Calculated properties

Within PBEsol+U+D4, a sheet of UB2O6 (C2/c) (2 layers thick) is found to have a cleavage energy of 0.34 J/m².
Within r2SCAN+D3(BJ), a sheet of NbTe2 (P63/mmc) (3 layers) is found to have a cleavage energy of 0.51 J/m².
Within r2SCAN+D3(BJ), a sheet of HfSnS4 (P21/m) (1 layer) is found to have a cleavage energy of 0.30 J/m².
Within rVV10, a sheet of Ge3AsP2 (C2/m) (2 layers) is found to have a cleavage energy of 0.46 J/m².
A sheet of ZnSn3O4 (Amm2) (1-layer) was studied in HSE06+D3, where its cleavage energy equals 0.32 J/m².
Within PET-OMat-S+D3(BJ) (machine-learned potential), a sheet of ordered Hf0.5Zr0.5Se1.5Te0.5 (C2/m) (2 layers thick) is found to have a cleavage energy of 0.44 J/m².
A sheet of VMoS3Se (Pm) (1-layer) was studied in r2SCAN+D3(BJ), where its cleavage energy equals 0.49 J/m².
A sheet of C2N2H5Cl (Cmc2_1) (2 layers thick) was studied in HSE06+D3, where its cleavage energy equals 0.24 J/m².
A sheet of Sb6Se2Te7 (Cm) (2 layers thick) was studied in r2SCAN+D3(BJ), where its cleavage energy equals 0.32 J/m².
Within HSE06+D3, a sheet of HgTeSe2 (C2/m) (1 layer) is found to have a cleavage energy of 0.37 J/m².
A sheet of ZrTeS4 (C2/m) (5 layers thick) was studied in HSE06+D3, where its cleavage energy equals 0.23 J/m².
A sheet of TeSe2 (R-3m) (5 layers thick) was studied in HSE06+D3, where its cleavage energy equals 0.25 J/m².